According to BEEF-vdW, hexagonal Pt1 Si1 Zn2 in P63/mmc, #194 has a volume of 15.7 Å³/atom. At the LDA level, orthorhombic Al4 As1 N2 Sb1 in Pmm2, #25 shows a formation energy of -0.62 eV/atom. According to mBEEF, orthorhombic Ag1 Al2 Co4 Cu1 in Cmmm, #65 (+4.5% biaxial strain parallel to (001), zero out-of-plane strain) has a density of states within about 0.2 eV of the Fermi level of 0.427 states/eV per atom, a spin polarisation near the Fermi level of -16.35 % and a largest spin moment on one atom of 1.653 μB. At the r²SCAN level, orthorhombic Cu1 La4 Ru1 in Cmmm, #65 shows a volume of 33.4 Å³/atom. According to AM05, tetragonal Ru1 Zn1 Zr2 in P4/mmm, #123 (constrained to the Ti2RuZn lattice) has a density of states within about 0.2 eV of the Fermi level of 0.438 states/eV per atom and a mean Fermi velocity of 4.117 10⁵ m/s. According to PBEsol, orthorhombic In1 Sb2 Zr1 in Amm2, #38 has a density of states within about 0.2 eV of the Fermi level of 0.329 states/eV per atom, a mean Fermi velocity of 6.838 10⁵ m/s, a shear modulus (Hill average) of 40.97 GPa, a Young's modulus (Hill average) of 105.0 GPa, a Drude plasma energy (mean over directions) of 4.508 eV and a resistivity times mean free path, ρλ (mean over directions) of 19.88 10⁻¹⁶ Ω m². At the r²SCAN level, tetragonal Mo1 Rh1 in P4/mmm, #123 shows an elastic constant C13 of 196.3 GPa, an elastic constant C33 of 483.0 GPa, an elastic constant C44 of 188.6 GPa, a Poisson's ratio (Hill average) of 0.275, a longitudinal speed of sound in a polycrystal of 6.601 km/s and a transverse speed of sound in a polycrystal of 3.679 km/s. At the r²SCAN level, TaTiZn4 in Pmmm (on the lattice of ZrTiZn4) shows a density of states within about 0.2 eV of the Fermi level of 0.559 states/eV per atom, a Drude plasma energy (mean over directions) of 3.152 eV and a resistivity times mean free path, ρλ (mean over directions) of 17.62 10⁻¹⁶ Ω m².